Compound; Space group; Case; Functional; Remark; Result
reactant complex (RC) for the ligand-exchange reaction RhCl(PF3)2 + SiH2I2 → RhI(PF3)2 + SiH2ClI in the gas phase; -; spin multiplicity 1; ωB97X-D3(BJ); -; "Si-Cl distance (bond that the reaction forms) 2.94 Å; Si-Cl Mayer bond order (bond that the reaction forms) 0.19"
bare Cu(100); -; ordered monolayer of the carboxylic acid C12H22O2 (R-COOH → RCOO* + ½ H2, R = undec-10-enyl), 3.94 molecules per nm², 1 per cell; optB88-vdW on rev-vdW-DF2 geometries; "not checked against measurements; noisy by about 0.05 eV"; work function of the uncoated surface 4.87 eV
Re6 on θ-TaN(0001) terminated by a full NH layer in place of the next N; -; -; DFT-PBEsol; "an idealized termination; the same calculation in r2SCAN+rVV10 missed its lab check; reactions weren't searched for, so a lower one may exist"; energy of a form that breaks surface bonds, relative to the lowest intact form -2.36 eV
mono-F-terminated Ge(100)-(2×1) (one F bonded to each dimer atom); -; etch step (*Ge)2(*GeF)GeF + F(g) → (*Ge)2GeF2 + *GeF• (F• breaking the Ge-Ge dimer bond), surface area of 1.28 nm² per cell; rev-vdW-DF2//r²SCAN+rVV10; not checked against measurements; reaction energy (from the separated reactants to the product) -3.93 eV
rhombohedral lanthanum aluminum oxide; -; N-N pair (N_{O}–N_{O}), lowest formation energy configuration for each q; DD-r²SCAN; "rough, as the host's stress is far from linear; not checked against measurements"; "pressure coefficient of the transition level's height above the valence band (+3/+2) -28 meV/GPa; pressure coefficient of the transition level's depth below the conduction band (+3/+2) 20 meV/GPa"
t-ZrO2 (101) slab in vacuum (P42/nmc, 6 cation layers); -; indexed on a 3.6 × 3.6 × 5.2 Å cell, bare, doped with 1 Al for Zr and 1 F for O per 45 Å² cell, dopants in the middle layers; PBEsol on r²SCAN+rVV10 geometries; not checked against measurements; "solution energy (taking up corundum and HF and giving off monoclinic ZrO2 and H2O) 0.234 eV per Al; magnitude of the change on doping in the vacuum-level step 0.04 eV"
Si0.5Ge0.5(100)-(2×1), with one Cl on each dimer atom; -; "etch step (*Ge)SiCl3 + Cl(g) → *Ge• + SiCl4(g) (Cl• breaking the last Si-Ge back bond, from the Si side; once the site has reacted with 2 Cl2), at a site where one Si atom starts bonded to Cl at 2.07, Cl at 2.07, Cl at 2.09, Cl at 2.68, Ge at 2.55 Å, 1.22 nm² cell"; transition-state theory on r²SCAN+rVV10; "this method missed its lab check on barriers; includes the strain of a crowded layer; one random arrangement of the alloy; semilocal DFT tends to lower or remove radicals' barriers; without the halogen atom's spin-orbit coupling"; "log10 of the rate of crossing the barrier in s⁻¹ (from the gas at 1 Torr, per free site, 25 °C) 4.2; log10 of the rate of crossing the barrier in s⁻¹ (from the gas at 1 Torr, per free site, 250 °C) 4.2; log10 of the rate of crossing the barrier in s⁻¹ (from the gas at 1 Torr, per free site, 600 °C) 4.3"
titanium disilicide; Cmcm; Zn in solid solution, Δμi ≤ 0 and vacancy E_f ≥ 0 as the only bounds on the rich limits, no limits from other compounds; PBEsol on r²SCAN geometries; the same calculation in r2SCAN missed its lab check; "equilibrium activation energy of diffusion by Si vacancies, from its most stable site (Ti-rich) 0.95 eV; equilibrium activation energy of diffusion by Si vacancies, from its most stable site (Si-rich) 1.96 eV"